Calculated properties

[PBEsol] Y2Pt6Al in C2/m, +1.5% biaxial strain in the (001) plane: near-Fermi-level density of states (DOS, window half-width ≈ 0.2 eV) = 0.428 states/eV per atom, strain energy per atom = 6.834 meV per atom, average in-plane stress (σ_xx + σ_yy)/2 (tensile > 0) = 4.000 GPa
[r2SCAN] CdAuF5 in P-1: hole effective mass m_h* harmonically averaged over directions = 1.918 mₑ
[GAM] HfZr2SiO8 in Pmmn: calculated band gap = 2.61 eV
[PBEsol] CaCoAuSi2 in I-4m2: formation energy from the elements = -0.51 eV/atom